Calculated properties

1. Rh-Al compound RhAl [Pm3̄m], isolated 1.05 nm thick (110) slab, slab of 5 atomic layers, ordered Cl adlayer (8 atoms/nm²) on the top surface: PBEsol on rescaled r²SCAN geometries (remark: not checked against measurements; the adsorbed atoms are so close that they probably repel and overlap) surface binding energy per adsorbed Cl atom with respect to ½ Cl₂ (negative if favourable, not ZPE-corrected) -1.81 eV
2. molybdenum phosphide MoP [P6̄m2], isolated 1.12 nm thick (101̄0) slab, thickness: 8 atomic layers, termination: asymmetric (P on top), adsorbate: Cl (ordered, top side only), coverage: 9.7 atoms/nm²: r2SCAN (remark: not checked against measurements; the adsorbed atoms are so close that they probably repel and overlap) surface binding energy per adsorbed Cl atom with respect to ½ Cl₂ (negative if favourable, not ZPE-corrected) -1.20 eV
3. cobalt silicide CoSi₂ [Fm3̄m], isolated 1.24 nm thick (100) slab, 9 atomic layers thick, Si-terminated top and bottom, top side covered with 7.1 ordered Cl adatoms per nm²: PBEsol on rescaled r²SCAN geometries (remark: not checked against measurements) surface binding energy per adsorbed Cl atom with respect to ½ Cl₂ (negative if favourable, not ZPE-corrected) -2.07 eV
4. NiAl [Pm-3m], free-standing 1.29 nm thick (100) film, 9 atomic layers, both faces Al-terminated, with 6.1 Cl atoms/nm² adsorbed in an ordered layer on the top face: RPBE on rescaled r²SCAN geometries (remark: not checked against measurements) surface binding energy per adsorbed Cl atom with respect to ½ Cl₂ (negative if favourable, not ZPE-corrected) -2.44 eV
5. Rh [Fm3̄m], isolated 0.66 nm thick (111) slab, slab of 3 atomic layers, ordered Cl adlayer (8 atoms/nm²) on the top surface: RPBE on rescaled r²SCAN geometries (remark: not checked against measurements; the adsorbed atoms are so close that they probably repel and overlap) surface binding energy per adsorbed Cl atom with respect to ½ Cl₂ (negative if favourable, not ZPE-corrected) -0.89 eV